(111) surface of iridium with 25% of its fcc hollows occupied by oxygen in a 2×2 superstructure, Nb atom (bonded to 5 Cl, and to O of the surface) of intact adsorbed NbCl5, at a coverage of 0.98/nm²; RPBE ΔSCF on r2SCAN+rVV10 geometries (remark: its lab check passed, but had no case like this; partly dissociated, with a bond stretched by over 18%; its calibration, in a metal, may not carry over; at best metastable, as a reacted form is lower; a bond of the surface opens; less sure for a transition metal in a compound); Nb 3d5/2 core-level binding energy relative to E_F (calibrated against one experimental peak) 205.16 eV
bare W(110) slab, Nb atom (in Cl2Nb; bonded to 2 Cl, and to 4 W of the surface) of reacted NbCl5 (split into Cl2Nb (on W) and 3 × Cl (on W)), at a coverage of 0.88/nm²; r2SCAN ΔSCF on r2SCAN+rVV10 geometries (remark: its lab check passed, but had no case like this; its calibration, in a metal, may not carry over; other products may be lower; less sure for a transition metal in a compound); Nb 3d5/2 core-level binding energy relative to E_F (calibrated against one experimental peak) 203.36 eV